Computed values

- BH3 on Ni(111): rev-vdW-DF2 zero-point energy change on adsorption (ΔZPE) 0.04 eV, Bader charge on the adsorbate (net) -0.27 e, change in work function due to adsorption of one adsorbate per 0.85 nm² -0.15 eV, highest harmonic vibrational frequency of the adsorbate 2022 cm⁻¹
- NH3 on m-HfO2(-111) bearing 2.3 singly coordinated OH, 2.3 bridging OH and 2.3 molecular H2O per nm², coverage 0.76 per nm², intact: r2SCAN+rVV10 (remark: not checked against measurements) E_slab+ads − E_slab − E_ads,free -1.20 eV
- amorphous CaMgSi2O6, reaction Mg-O + H2O → Mg-OH + H-O of one molecule with one Mg-O bond, at one 2.01 Å bond picked as typical, with the attacked Mg bonded to 6 O, and the leaving O to 1 Si, 2 Mg and 1 Ca at angles of 100°, 110° and 126° to the bond: transition-state theory on r2SCAN+rVV10 (remark: not checked against measurements; a learned potential made the glass; other bonds change too; may be several orders of magnitude too high; the search is unsure in glasses with a metal; the attacked bond doesn't fully break; no tunnelling or back reaction) log10(r/s⁻¹) for the per-bond rate r at 25 °C and an equilibrium gas pressure of 1 bar -13.8
- Zn(acac)2 adsorbed on α-cristobalite SiO2(101) with 4.9 single silanols per nm², coverage 0.61 per nm², intact: ωB97M-V//r2SCAN+rVV10 (remark: the same calculation in r2SCAN+rVV10 missed its lab check) E_slab+ads − E_slab − E_ads,free -1.31 eV